Computed values

Q: What does GGA-PBE give for a neutral Va<sub>Ti</sub> center in TiSiC<sub>2</sub> [P6<sub>3</sub>mc] (32-atom host supercell)?
A: The mean radial shift ⟨Δr⟩ of the defect's first neighbours (negative if inward) is 0.100 angstrom and the maximum host-atom displacement is 0.201 angstrom.

Q: What does DFT-LDA give for a neutral Va<sub>Ge</sub> center in Mg<sub>2</sub>GeO<sub>4</sub> [Fd-3m] (28-atom host supercell)?
A: The net spin magnetic moment per cell is 4 μ_B.

Q: What does HSE give for Ga4AlP2As3 [R3m]?
A: The calculated band gap is 1.8 eV.

Task: estimate the HSE06@PBE result for the ordered Hf<sub>0.5</sub>Zr<sub>0.5</sub>O<sub>2</sub> (010) surface [Pc] (15.1 Å thick).
Answer: calculated minimum vertical band gap 5.364 eV

Q: What does r²SCAN give for a neutral Va<sub>Al</sub> center (site 1 of 6) in intermetallic Ti<sub>2</sub>TaNbAl<sub>12</sub> [Pmmm] (32-atom host supercell)?
A: The mean density of states in a window of roughly ±0.4 eV centred on E<sub>F</sub> is 0.412 states/eV per atom.

Q: What does GGA-PBE give for a B<sub>C</sub> center in tantalum vanadium carbide (TaVC) [P3m1] (1/9 substitution)?
A: The energy of substitution is 0.8 eV.

Task: estimate the SevenNet-l3i5 (machine-learned potential) result for the intermetallic CoAl<sub>4</sub> (10-11) surface [R-3m] (9.8 Å thick).
Answer: surface energy γ 1.0 J/m2

Q: What does rigid-ion Morse (force field) give for Mg3SiO5 [P4/nmm]?
A: The cell volume per atom is 11 Å3/atom.